First-principles data

SnAuCu (space group I4/mmm, No. 139), r2SCAN structure
functional: r2SCAN with spin–orbit coupling + Boltzmann transport with a constant mean free path
remark: not checked against measurements
[ρ(B) − ρ(0)]/ρ(0) (orbital, B ⊥ J, mean of three axes, Bλ = 100 T nm): 1.6 %
[ρ(B) − ρ(0)]/ρ(0) (orbital, B ⊥ J, mean of three axes, Bλ = 1000 T nm): 38 %
longitudinal Lorentz-force magnetoresistance Δρ/ρ_0 (three-axis mean, B × mean free path = 100 T nm): 0.52 %
longitudinal Lorentz-force magnetoresistance Δρ/ρ_0 (three-axis mean, B × mean free path = 1000 T nm): 11 %

niobium triselenide (space group P2_1/m, No. 11), r2SCAN structure, axes b < a < c
functional: PBEsol + Boltzmann transport with a constant mean free path
remark: not checked against measurements; without dispersion, so weakly bound layers or chains may lie too far apart
[ρ(B) − ρ(0)]/ρ(0) (orbital, B ⊥ J, mean of three axes, Bλ = 100 T nm): 2.9 %
[ρ(B) − ρ(0)]/ρ(0) (orbital, B ⊥ J, mean of three axes, Bλ = 1000 T nm): 160 %
longitudinal Lorentz-force magnetoresistance Δρ/ρ_0 (three-axis mean, B × mean free path = 100 T nm): 1.2 %
longitudinal Lorentz-force magnetoresistance Δρ/ρ_0 (three-axis mean, B × mean free path = 1000 T nm): 25 %

Nb2Te3 (space group C2/m, No. 12), r2SCAN structure, axes b < c < a
functional: LAK + Boltzmann transport with a constant mean free path
remark: not checked against measurements; without dispersion, so weakly bound layers or chains may lie too far apart
[ρ(B) − ρ(0)]/ρ(0) (orbital, B ⊥ J, mean of three axes, Bλ = 100 T nm): 3.9 %
[ρ(B) − ρ(0)]/ρ(0) (orbital, B ⊥ J, mean of three axes, Bλ = 1000 T nm): 92 %
longitudinal Lorentz-force magnetoresistance Δρ/ρ_0 (three-axis mean, B × mean free path = 100 T nm): 2.4 %
longitudinal Lorentz-force magnetoresistance Δρ/ρ_0 (three-axis mean, B × mean free path = 1000 T nm): 41 %

WCoB (space group Pnma), r2SCAN structure, axes b < a < c
functional: r2SCAN + Boltzmann transport with a constant mean free path
remark: not checked against measurements
[ρ(B) − ρ(0)]/ρ(0) (orbital, B ⊥ J, mean of three axes, Bλ = 100 T nm): 2.1 %
[ρ(B) − ρ(0)]/ρ(0) (orbital, B ⊥ J, mean of three axes, Bλ = 1000 T nm): 58 %
longitudinal Lorentz-force magnetoresistance Δρ/ρ_0 (three-axis mean, B × mean free path = 100 T nm): 0.63 %
longitudinal Lorentz-force magnetoresistance Δρ/ρ_0 (three-axis mean, B × mean free path = 1000 T nm): 12 %

WYC2 (space group Pnma, No. 62), r2SCAN structure, axes b < a < c
functional: LAK + Boltzmann transport with a constant mean free path
remark: not checked against measurements
[ρ(B) − ρ(0)]/ρ(0) (orbital, B ⊥ J, mean of three axes, Bλ = 100 T nm): 2.3 %
[ρ(B) − ρ(0)]/ρ(0) (orbital, B ⊥ J, mean of three axes, Bλ = 1000 T nm): 56 %
longitudinal Lorentz-force magnetoresistance Δρ/ρ_0 (three-axis mean, B × mean free path = 100 T nm): 0.93 %
longitudinal Lorentz-force magnetoresistance Δρ/ρ_0 (three-axis mean, B × mean free path = 1000 T nm): 18 %

Y4PdGa12 (space group Im-3m), r2SCAN structure
functional: LAK + Boltzmann transport with a constant mean free path
remark: not checked against measurements
[ρ(B) − ρ(0)]/ρ(0) (orbital, B ⊥ J, mean of three axes, Bλ = 100 T nm): 7.9 %
[ρ(B) − ρ(0)]/ρ(0) (orbital, B ⊥ J, mean of three axes, Bλ = 1000 T nm): 220 %
longitudinal Lorentz-force magnetoresistance Δρ/ρ_0 (three-axis mean, B × mean free path = 100 T nm): 4.9 %
longitudinal Lorentz-force magnetoresistance Δρ/ρ_0 (three-axis mean, B × mean free path = 1000 T nm): 39 %

CaCu5-type Cu5La, r2SCAN structure
functional: PBEsol + Boltzmann transport with a constant mean free path
remark: not checked against measurements
[ρ(B) − ρ(0)]/ρ(0) (orbital, B ⊥ J, mean of three axes, Bλ = 100 T nm): 2.3 %
[ρ(B) − ρ(0)]/ρ(0) (orbital, B ⊥ J, mean of three axes, Bλ = 1000 T nm): 55 %
longitudinal Lorentz-force magnetoresistance Δρ/ρ_0 (three-axis mean, B × mean free path = 100 T nm): 1.0 %
longitudinal Lorentz-force magnetoresistance Δρ/ρ_0 (three-axis mean, B × mean free path = 1000 T nm): 17 %

Pt5Se4 (space group P2_1/c, No. 14), r2SCAN structure, axes b < a < c
functional: LAK + Boltzmann transport with a constant mean free path
remark: not checked against measurements
[ρ(B) − ρ(0)]/ρ(0) (orbital, B ⊥ J, mean of three axes, Bλ = 100 T nm): 3.8 %
[ρ(B) − ρ(0)]/ρ(0) (orbital, B ⊥ J, mean of three axes, Bλ = 1000 T nm): 88 %
longitudinal Lorentz-force magnetoresistance Δρ/ρ_0 (three-axis mean, B × mean free path = 100 T nm): 2.7 %
longitudinal Lorentz-force magnetoresistance Δρ/ρ_0 (three-axis mean, B × mean free path = 1000 T nm): 49 %